DFT results

With DFT (r2SCAN), we obtain for SnSc4Ge2 (I-42d) a volume of 21.4 Å³/atom.